DFT results

Calculations on Mo incorporated on the In sublattice adjacent to Si incorporated on the In sublattice (Mo_In–Si_In) in bixbyite indium oxide in Ia-3, No. 206 (charge +2, spin 1, on the In site with 6 O at a mean 2.19 Å and the In site with 6 O at a mean 2.19 Å, about C1 symmetry, nucleus: In with 6 O at 2.15 to 2.37 Å, 3.3 Å from the atom with the most spin) with hybrid DFT (HSE06) (remark: the isotropic part lacks core polarization) yield an A_iso(¹¹⁵In) of 156 MHz and a ¹¹⁵In dipolar hyperfine coupling T (A∥ = A_iso + 2T) of 1.73 MHz.